Computed values

compound; symmetry; system; functional; result
MnCo7; P4/mmm, no. 123; neutral vacant cobalt site (site 4 of 4), cell size N_atoms = 32; DFT-PBEsol; "N(E) within ~0.4 eV of EF 1.495 states/eV per atom; spin polarization ratio near the Fermi energy -14.56 %; net μ_spin per cell 43.18 μB; maximum local spin moment 1.687 μB"
Pt2CuAl; P4/mmm, no. 123; gallium substitutional on copper, substituted fraction x = 1/8; DFT-PBEsol; ΔE_sub -0.52 eV
(10-11) InCrO3 surface; R-3, no. 148; film 8.6 angstroms in thickness; PBEsol+DMFT; theoretical bandgap 0.00 eV
LaRhSn5; P4/mmm, no. 123; neutral rhodium-on-lanthanum antisite defect, cell size N_atoms = 28; DFT (r2SCAN); N(E) within ~0.4 eV of EF 0.416 states/eV per atom
Ba2YPdO6; Fm-3m, no. 225; zirconium substitutional on yttrium, substituted fraction x = 1/4; r2SCAN+SOC; N(E) within ~0.4 eV of EF 0.647 states/eV per atom
WZn6; Fm-3m; Ta substituting for W, 1 in 4; hybrid DFT (HSE06); N(E) within ~0.4 eV of EF 0.393 states/eV per atom
Mo3NiB3; Cmcm; Ta substituting for Mo (15-fold site), 1 in 18; DFT (r2SCAN); ΔE_sub -0.76 eV
BaIr2; P4332; (001) surface, 8.4 Å film; DFT (r2SCAN); "average nearest-neighbor distance ⟨dNN⟩ 2.643 Å; height difference between the highest and lowest nuclei in the film 7.058 Å; shortest interatomic contact 2.348 Å"
TiCo2Al2; I4/mmm, no. 139; neutral interstitial hydrogen atom, cell size N_atoms = 25; hybrid DFT (HSE06); "N(E) within ~0.4 eV of EF 0.389 states/eV per atom; spin polarization ratio near the Fermi energy -14.28 %; maximum local spin moment 1.807 μB"
(10-10) FeNi2 surface; P-62m, no. 189; film 17.6 angstroms in thickness; hybrid DFT (HSE06); theoretical bandgap 0.00 eV
(001) HfPtGe surface; Pnma, no. 62; film 15.3 angstroms in thickness; mBEEF; WF 4.33 eV
A15 V3Ge; Pm-3n, no. 223; -; hybrid DFT (HSE06); N(E) within ~0.4 eV of EF 0.892 states/eV per atom